Simulation summary

* A-lanthana, iron on the lanthanum site (Fe_La): hybrid DFT (HSE06) (remark: less sure for a partly filled d or f shell; r2SCAN misplaces the host's 4f levels; a charge may not be stable; the host's gap may be too narrow; this method missed its lab check) trap level E_t − E_v (3-/2-) 5.14 eV, trap depth E_c − E_t (3-/2-) 0.09 eV
* Rh atom inserted into amorphous ZrSiO4, mean of per-cell minimum-energy sites: PBEsol on r2SCAN geometries (remark: not checked against measurements; a learned potential made the glass) trap level E_t − E_v (1+/3+) 1.13 eV, trap level E_t − E_v (1-/1+) 2.74 eV
* B4C (Cm), interstitial Pd: r2SCAN with HSE06 band edges (remark: a lower state may be missing; less sure for a partly filled d or f shell; the host's gap may be too narrow) trap level E_t − E_v (0/1+) 0.85 eV, trap depth E_c − E_t (0/1+) 2.95 eV, trap level E_t − E_v (2-/0) 3.36 eV, trap depth E_c − E_t (2-/0) 0.44 eV
* alpha-Al2O3 (R-3c), Ni on Al's site, net spin 0 μB at charge +1 and 1 μB at charge 0: hybrid DFT (HSE06) trap level E_t − E_v (0/1+) 1.48 eV, trap depth E_c − E_t (0/1+) 6.63 eV
* monoclinic ZrO2 (P21/c), Ge on Zr's site next to N on O's site, in its lowest form at each charge: DFT (r2SCAN) (remark: its two charges lie on unlike sites or axes; not checked against measurements) trap level E_t − E_v (1+/3+) 1.27 eV, dε(+3/+1)/dP, referenced to the VBM -3 meV/GPa, rate of change with pressure of E_C − E_T for the (+3/+1) level 3 meV/GPa
* zircon-type ZrSiO4, complex of a hydrogen interstitial defect and aluminum on the silicon site (H_i–Al_Si), lowest formation energy configuration for each q: hybrid DFT (HSE06) (remark: not checked against measurements) trap level E_t − E_v (0/1+) 0.27 eV, dε(+1/0)/dP, referenced to the VBM -3 meV/GPa, rate of change with pressure of E_C − E_T for the (+1/0) level 31 meV/GPa
* silicon (Si), complex of a substitutional indium dopant and a substitutional gallium dopant (In_Si–Ga_Si), spin-polarized, total moment 0 μB at charge state 0 and 1 μB at charge state -1: HISS (remark: this method missed its lab check) trap level E_t − E_v (1-/0) 0.80 eV, trap depth E_c − E_t (1-/0) 0.62 eV
* diamond-cubic Ge (Fd-3m), P on Ge's site next to Sb on Ge's site, in its lowest form at each charge: DFT (r2SCAN) (remark: the pair may not be bound) trap level E_t − E_v (0/2+) 0.21 eV, dε(+2/0)/dP, referenced to the VBM -6 meV/GPa, rate of change with pressure of E_C − E_T for the (+2/0) level 53 meV/GPa
* Ni atom inserted into amorphous AlN, mean of per-cell minimum-energy sites: PBEsol on r2SCAN geometries (remark: not checked against measurements; a learned potential made the glass; charge or spin leaves the guest in some cells; inside a band) trap level E_t − E_v (2+/3+) -0.76 eV
* cubic ordered AlSb0.125As0.875 (F-43m), sodium on the aluminum site (Na_Al), ordered alloy, 16e site, 4 As neighbours at a mean 2.48 Å: r2SCAN with HSE06 band edges + a polaron self-interaction correction (remark: may be too deep) trap level E_t − E_v (2-/1-) 0.84 eV, trap depth E_c − E_t (2-/1-) 0.82 eV
* α-germanium monoselenide (Pnma), platinum on the germanium site (Pt_Ge): DD-RSH-CAM (remark: spin-orbit coupling matters here, and is left out; less sure for a partly filled d or f shell) trap level E_t − E_v (2-/0) 0.87 eV, trap depth E_c − E_t (2-/0) 0.43 eV
* cubic ordered Mg0.125Zn0.875Se (F-43m), arsenic on the zinc site (As_Zn), ordered-alloy cell, site 4b, Se coordination number 4, mean interatomic distance to these Se atoms 2.47 Å: r2SCAN with HSE06 band edges (remark: the host's gap may be too narrow) trap level E_t − E_v (0/1+) 1.74 eV, trap depth E_c − E_t (0/1+) 0.75 eV, trap level E_t − E_v (1-/0) 2.14 eV, trap depth E_c − E_t (1-/0) 0.36 eV
* clausthalite (lead(II) selenide), lithium interstitial defect (Li_i): HSE06 + a hydrogenic model with r2SCAN's band mass (remark: a lower state may be missing; spin-orbit coupling matters here, and is left out; this method missed its lab check) trap level E_t − E_v (0/1+) 0.72 eV, trap depth E_c − E_t (0/1+) 0.00 eV
* Mo atom inserted into amorphous Hf2Si2O5N2, mean of per-cell minimum-energy sites: DFT (r2SCAN) (remark: not checked against measurements; a learned potential made the glass) trap level E_t − E_v (4+/5+) 0.16 eV, trap level E_t − E_v (3+/4+) 0.56 eV, trap level E_t − E_v (2+/3+) 1.50 eV, trap level E_t − E_v (0/2+) 2.24 eV
* wurtzite GaN (P63mc), P on N's site next to a vacancy of Ga, net spin 1 μB at charge -2 and 0 μB at charge -3: DFT (r2SCAN) (remark: the same atoms are lower as another defect; one charge would lose its carrier to a band; this method missed its lab check) trap level E_t − E_v (3-/2-) 2.44 eV, trap depth E_c − E_t (3-/2-) -0.07 eV
* N adatom on free-standing monolayer 2H-MoSe2: hybrid DFT (HSE06) (remark: the same atoms are lower as another defect; a charge is only barely stable; such values missed their lab check) trap level E_t − E_v (0/1+) 0.12 eV, trap depth E_c − E_t (0/1+) 1.85 eV, vacuum-aligned ε(+1/0) -5.60 eV
* β-gallium(III) oxide (C2/m), complex of hafnium on the gallium site and beryllium on the gallium site (Hf_Ga–Be_Ga), lowest formation energy configuration for each q: hybrid DFT (HSE06) (remark: its two charges lie on unlike sites or axes; not checked against measurements) trap level E_t − E_v (0/1+) 0.74 eV, dε(+1/0)/dP, referenced to the VBM -15 meV/GPa, rate of change with pressure of E_C − E_T for the (+1/0) level 61 meV/GPa
* cubic ordered Ga0.75Al0.25P (P-43m), oxygen on the phosphorus site (O_P), chemically ordered alloy: hybrid DFT (HSE06) (remark: a charge may not be stable; this method missed its lab check) trap level E_t − E_v (0/1+) 1.47 eV, trap depth E_c − E_t (0/1+) 0.81 eV, trap level E_t − E_v (1-/0) 1.50 eV, trap depth E_c − E_t (1-/0) 0.79 eV
* zinc-blende silicon carbide, carbon self-interstitial (C_i), spin-polarized, total moment 0 μB at charge state +2 and 1 μB at charge state +1: DFT (r2SCAN) (remark: this method missed its lab check) trap level E_t − E_v (1+/2+) 0.70 eV, trap depth E_c − E_t (1+/2+) 1.02 eV
* rutile germania (P4_2/mnm), oxygen vacancy defect (Vac_O), spin-polarized, total moment 1 μB at charge state +1 and 0 μB at charge state 0: hybrid DFT (HSE06) (remark: one charge is never the lowest (negative U)) trap level E_t − E_v (0/1+) 2.53 eV, trap depth E_c − E_t (0/1+) 1.25 eV
* rhombohedral LAO, iron on the aluminum site (Fe_Al): r2SCAN with HSE06 band edges (remark: less sure for a partly filled d or f shell; r2SCAN misplaces the host's 4f levels; a charge may not be stable; the host's gap may be too narrow; this method missed its lab check) trap level E_t − E_v (1+/2+) 1.42 eV, trap depth E_c − E_t (1+/2+) 3.90 eV, trap level E_t − E_v (0/1+) 1.64 eV, trap depth E_c − E_t (0/1+) 3.68 eV
* rutile (titania), rhodium on the titanium site (Rh_Ti), spin-polarized, total moment 1 μB at charge state 0 and 0 μB at charge state -1: hybrid DFT (HSE06) (remark: depends on the cell's size) trap level E_t − E_v (1-/0) 1.21 eV, trap depth E_c − E_t (1-/0) 2.21 eV
* Nb_Mo+C_S complex, two substituents on neighbouring sites, in isolated free-standing monolayer 2H-MoS2: r2SCAN+rVV10 + SOC (remark: such values missed their lab check) trap level E_t − E_v (0/1+) -0.16 eV, trap depth E_c − E_t (0/1+) 1.88 eV, vacuum-aligned ε(+1/0) -6.28 eV, trap level E_t − E_v (1-/0) 0.67 eV, trap depth E_c − E_t (1-/0) 1.06 eV, vacuum-aligned ε(0/-1) -5.46 eV
* CF on S's site in free-standing monolayer 2H-WS2: dielectric-dependent range-separated hybrid r2SCAN (remark: such values missed their lab check) trap level E_t − E_v (1-/0) 1.00 eV, trap depth E_c − E_t (1-/0) 1.93 eV, vacuum-aligned ε(0/-1) -5.43 eV